DFT results

According to r2SCAN shifted to the HSE06 gap, CeWO5 (space group C2/c) has a refractive index along the c axis at 589 nm of 2.33, a refractive index along the b axis at 589 nm of 2.42 and a n(589 nm) for E ⊥ bc of 2.72.
At the r2SCAN+U shifted to the HSE06 gap level, Ba2FeTeO6 (space group C2/m) shows a real part of the refractive index at 589 nm with the electric field 4° off the b axis of 2.02, a refractive index at 589 nm at 36° to the c axis of 2.04 and a RI at 589 nm (vibration direction 54° from a) of 2.06.
At the r2SCAN shifted to the HSE06 gap level, AcScPuO6 (space group P-31c) shows a refractive index at 589 nm (E ⊥ c) of 2.18 and a refractive index along the c axis at 589 nm of 2.00.
At the r2SCAN+rVV10 shifted to the HSE06 gap level, PrTbH2I4 (space group P-6m2) shows a refractive index at 589 nm (E ⊥ c) of 2.42 and a refractive index along the c axis at 589 nm of 2.39.
At the r2SCAN+rVV10 shifted to the HSE06 gap level, BiGaAl2Se6 (space group C2/c) shows a refractive index nearly perpendicular to (100) at a wavelength of 589 nm of 2.75, a refractive index along the b axis at 589 nm of 2.85 and a refractive index at 589 nm at 7° to the c axis of 2.99.
According to r2SCAN shifted to the HSE06 gap, CaBi2O6 (space group P-31m) has a refractive index at 589 nm (E ⊥ c) of 2.17 and a refractive index along the c axis at 589 nm of 2.08.
At the r2SCAN+U+rVV10 shifted to the HSE06 gap level, RbPbTiCl6 (space group P1) shows a RI at 589 nm (vibration direction 15° from a) of 1.91, a real part of the refractive index at 589 nm with the electric field 51° off the b axis of 1.97 and a refractive index at 589 nm at 27° to the c axis of 2.01.
According to r2SCAN+U shifted to the HSE06 gap, MgNi2AsO6 (space group P1) has a real part of the refractive index at 589 nm with the electric field 54° off the b axis of 2.13, a refractive index at 589 nm at 11° to the c axis of 2.67 and a RI at 589 nm (vibration direction 14° from a) of 3.01.
At the r2SCAN+rVV10 shifted to the HSE06 gap level, C20H20N4 (space group P-1) shows a real part of the refractive index at 589 nm with the electric field 11° off the b axis of 1.56, a RI at 589 nm (vibration direction 39° from a) of 1.81 and a refractive index at 589 nm at 21° to the c axis of 2.00.
According to r2SCAN+rVV10 shifted to the HSE06 gap, C6H5IN2O2 (space group P-1) has a real part of the refractive index at 589 nm with the electric field 18° off the b axis of 1.65, a refractive index at 589 nm at 49° to the c axis of 2.18 and a refractive index at 589 nm at 45° to the c axis of 2.66.
At the r2SCAN shifted to the HSE06 gap level, Rb4TlLa3O8 (space group R-3m) shows a refractive index at 589 nm (E ⊥ c) of 2.06 and a refractive index along the c axis at 589 nm of 1.93.
At the r2SCAN shifted to the HSE06 gap level, KBr2F11 (space group I4/mcm) shows a refractive index at 589 nm (E ⊥ c) of 1.70 and a refractive index along the c axis at 589 nm of 1.65.